Within DFT-r2SCAN, YRhP (space group Pnma) is found to have a lowest plasma frequency of any direction of 2.02 eV, a highest plasma frequency of any direction of 3.25 eV, a root-mean-square Fermi velocity of 3.10 10⁵ m/s, a resistivity times mean free path of 19.9 10⁻¹⁶ Ω m², a resistivity times mean free path, along the best axis of 15.5 10⁻¹⁶ Ω m² and a resistivity times mean free path, along the worst axis of 40.9 10⁻¹⁶ Ω m². Within DFT-r2SCAN, tetragonal Th2AuON (space group I-4m2) is found to have a lowest plasma frequency of any direction of 2.39 eV, a highest plasma frequency of any direction of 4.29 eV, a root-mean-square Fermi velocity of 4.35 10⁵ m/s, a resistivity times mean free path of 16.3 10⁻¹⁶ Ω m², a resistivity times mean free path, along the best axis of 12.8 10⁻¹⁶ Ω m² and a resistivity times mean free path, along the worst axis of 36.1 10⁻¹⁶ Ω m². YZrGe2 (space group Amm2) was studied in DFT-PBE, where its lowest plasma frequency of any direction equals 2.32 eV, its highest plasma frequency of any direction equals 4.37 eV, its root-mean-square Fermi velocity equals 4.61 10⁵ m/s, its resistivity times mean free path equals 21.6 10⁻¹⁶ Ω m², its resistivity times mean free path, along the best axis equals 12.3 10⁻¹⁶ Ω m² and its resistivity times mean free path, along the worst axis equals 41.1 10⁻¹⁶ Ω m². Within DFT-PBE, tetragonal Ga2WGe (space group P42/mnm) is found to have a lowest plasma frequency of any direction of 2.25 eV, a highest plasma frequency of any direction of 2.73 eV, a root-mean-square Fermi velocity of 3.96 10⁵ m/s, a resistivity times mean free path of 31.6 10⁻¹⁶ Ω m², a resistivity times mean free path, along the best axis of 30.1 10⁻¹⁶ Ω m² and a resistivity times mean free path, along the worst axis of 35.0 10⁻¹⁶ Ω m². tetragonal Cd4Au5Na (space group P4/mmm) was studied in r2SCAN+rVV10, where its lowest plasma frequency of any direction equals 5.54 eV, its highest plasma frequency of any direction equals 8.20 eV, its root-mean-square Fermi velocity equals 12.28 10⁵ m/s, its resistivity times mean free path equals 11.4 10⁻¹⁶ Ω m², its resistivity times mean free path, along the best axis equals 9.5 10⁻¹⁶ Ω m² and its resistivity times mean free path, along the worst axis equals 19.5 10⁻¹⁶ Ω m². NiAs-type zirconium monotelluride was studied in DFT-PBE, where its lowest plasma frequency of any direction equals 2.64 eV, its highest plasma frequency of any direction equals 2.69 eV, its root-mean-square Fermi velocity equals 4.10 10⁵ m/s, its resistivity times mean free path equals 33.0 10⁻¹⁶ Ω m², its resistivity times mean free path, along the best axis equals 32.7 10⁻¹⁶ Ω m² and its resistivity times mean free path, along the worst axis equals 33.2 10⁻¹⁶ Ω m². tetragonal ThAsTe (space group I4/mmm) was studied in r2SCAN+rVV10, where its lowest plasma frequency of any direction equals 1.53 eV, its highest plasma frequency of any direction equals 4.54 eV, its root-mean-square Fermi velocity equals 7.52 10⁵ m/s, its resistivity times mean free path equals 27.1 10⁻¹⁶ Ω m², its resistivity times mean free path, along the best axis equals 20.0 10⁻¹⁶ Ω m² and its resistivity times mean free path, along the worst axis equals 91.6 10⁻¹⁶ Ω m². Within DFT-r2SCAN, orthorhombic Ga2PtYb (space group Cmcm) is found to have a lowest plasma frequency of any direction of 3.78 eV, a highest plasma frequency of any direction of 4.37 eV, a root-mean-square Fermi velocity of 3.70 10⁵ m/s, a resistivity times mean free path of 11.4 10⁻¹⁶ Ω m², a resistivity times mean free path, along the best axis of 10.1 10⁻¹⁶ Ω m² and a resistivity times mean free path, along the worst axis of 12.7 10⁻¹⁶ Ω m². Within DFT-PBE, hexagonal RuSc3Y3Te2 (space group P-62m) is found to have a lowest plasma frequency of any direction of 1.58 eV, a highest plasma frequency of any direction of 1.71 eV, a root-mean-square Fermi velocity of 1.55 10⁵ m/s, a resistivity times mean free path of 32.1 10⁻¹⁶ Ω m², a resistivity times mean free path, along the best axis of 29.7 10⁻¹⁶ Ω m² and a resistivity times mean free path, along the worst axis of 33.5 10⁻¹⁶ Ω m². Within DFT-PBEsol, monoclinic AlCoTh (space group C2/m) is found to have a lowest plasma frequency of any direction of 2.59 eV, a highest plasma frequency of any direction of 3.39 eV, a root-mean-square Fermi velocity of 3.78 10⁵ m/s, a resistivity times mean free path of 22.1 10⁻¹⁶ Ω m², a resistivity times mean free path, along the best axis of 18.3 10⁻¹⁶ Ω m² and a resistivity times mean free path, along the worst axis of 28.5 10⁻¹⁶ Ω m². ScNi2Al5 (space group I4/mmm) was studied in DFT-r2SCAN, where its lowest plasma frequency of any direction equals 4.07 eV, its highest plasma frequency of any direction equals 5.75 eV, its root-mean-square Fermi velocity equals 6.50 10⁵ m/s, its resistivity times mean free path equals 12.0 10⁻¹⁶ Ω m², its resistivity times mean free path, along the best axis equals 10.1 10⁻¹⁶ Ω m² and its resistivity times mean free path, along the worst axis equals 19.7 10⁻¹⁶ Ω m². Within DFT-PBE, SrAu2Bi2 (space group P21/m) is found to have a lowest plasma frequency of any direction of 1.79 eV, a highest plasma frequency of any direction of 4.20 eV, a root-mean-square Fermi velocity of 7.52 10⁵ m/s, a resistivity times mean free path of 32.3 10⁻¹⁶ Ω m², a resistivity times mean free path, along the best axis of 22.2 10⁻¹⁶ Ω m² and a resistivity times mean free path, along the worst axis of 98.0 10⁻¹⁶ Ω m².